First-principles data

DFT-r2SCAN gives Ru9V2W (R3m, no. 160) an interband ε2 (3 eV) of 33 and an interband ε2 (5 eV) of 10. DFT-r2SCAN gives Cu3SrZn (Imma, no. 74) an interband ε2 (0.5 eV) of 94, an interband ε2 (0.75 eV) of 44, an interband ε2 (1 eV) of 31, an interband ε2 (1.25 eV) of 26, an interband ε2 (1.5 eV) of 18 and an interband ε2 (2 eV) of 14. DFT-r2SCAN gives BeH4Yb (C2/c, no. 15) an interband ε2 (3 eV) of 2.0 and an interband ε2 (5 eV) of 2.7. DFT-r2SCAN predicts that Mo6ScW5 (Immm, no. 71) has an interband ε2 (0.5 eV) of 66, an interband ε2 (0.75 eV) of 44, an interband ε2 (1 eV) of 37, an interband ε2 (1.25 eV) of 35, an interband ε2 (1.5 eV) of 33 and an interband ε2 (2 eV) of 24. DFT-r2SCAN gives As2Mg2Y (P-3m1, no. 164) an interband ε2 (0.5 eV) of 0.25, an interband ε2 (0.75 eV) of 1.5, an interband ε2 (1 eV) of 3.4, an interband ε2 (1.25 eV) of 9.4, an interband ε2 (1.5 eV) of 4.0 and an interband ε2 (2 eV) of 2.9. DFT-r2SCAN gives SrRh2Ge (Cmcm) an interband ε2 (0.5 eV) of 58, an interband ε2 (0.75 eV) of 46, an interband ε2 (1 eV) of 39, an interband ε2 (1.25 eV) of 29, an interband ε2 (1.5 eV) of 21 and an interband ε2 (2 eV) of 14. DFT-r2SCAN gives Hf2Ni2Sn (P4_2/mnm, no. 136) an interband ε2 (0.5 eV) of 43, an interband ε2 (0.75 eV) of 46, an interband ε2 (1 eV) of 47, an interband ε2 (1.25 eV) of 34, an interband ε2 (1.5 eV) of 30 and an interband ε2 (2 eV) of 26. r2SCAN+rVV10 gives As3Ba2La4O2 (I4/mmm, no. 139) an interband ε2 (3 eV) of 9.5 and an interband ε2 (5 eV) of 8.1. DFT-r2SCAN predicts that Al4Co3Pt (P4/mmm, no. 123) has an interband ε2 (0.5 eV) of 47, an interband ε2 (0.75 eV) of 27, an interband ε2 (1 eV) of 20, an interband ε2 (1.25 eV) of 18, an interband ε2 (1.5 eV) of 15 and an interband ε2 (2 eV) of 13. DFT-r2SCAN gives CaLa2Si6 (P6/mmm, no. 191) an interband ε2 (3 eV) of 8.8 and an interband ε2 (5 eV) of 8.3. DFT-r2SCAN gives B2Ir3Tb (P6/mmm, no. 191) an interband ε2 (0.5 eV) of 50, an interband ε2 (0.75 eV) of 43, an interband ε2 (1 eV) of 24, an interband ε2 (1.25 eV) of 21, an interband ε2 (1.5 eV) of 20 and an interband ε2 (2 eV) of 19. DFT-r2SCAN predicts that SrLa2YIr (P4/mmm) has an interband ε2 (0.5 eV) of 53, an interband ε2 (0.75 eV) of 32, an interband ε2 (1 eV) of 24, an interband ε2 (1.25 eV) of 22, an interband ε2 (1.5 eV) of 18 and an interband ε2 (2 eV) of 16. DFT-r2SCAN predicts that C4IrSr3 (C2/m, no. 12) has an interband ε2 (0.5 eV) of 8.6, an interband ε2 (0.75 eV) of 8.7, an interband ε2 (1 eV) of 2.0, an interband ε2 (1.25 eV) of 1.8, an interband ε2 (1.5 eV) of 3.1 and an interband ε2 (2 eV) of 8.0. DFT-r2SCAN gives La8Zn2Al (C2/m) an interband ε2 (3 eV) of 9.2 and an interband ε2 (5 eV) of 4.4. DFT-r2SCAN gives Ca2Pd4ZnSi3 (P-4m2) an interband ε2 (0.5 eV) of 85, an interband ε2 (0.75 eV) of 54, an interband ε2 (1 eV) of 31, an interband ε2 (1.25 eV) of 19, an interband ε2 (1.5 eV) of 17 and an interband ε2 (2 eV) of 11. DFT-r2SCAN predicts that As2CuSr (Cmcm, no. 63) has an interband ε2 (3 eV) of 8.0 and an interband ε2 (5 eV) of 7.9.